| Compound | Symmetry | Case | Method | Remark | Distance between the Ni-Al neighbours that the load stretches most (at 25% tensile strain) [Å] | Distance between the Ni-Al neighbours that the load stretches most (at 27.5% tensile strain) [Å] |
|---|---|---|---|---|---|---|
| NiAl | Pm3̄m | under [110] uniaxial tensile stress | DFT-r2SCAN | past the first instability in r2SCAN | 2.851 | 2.895 |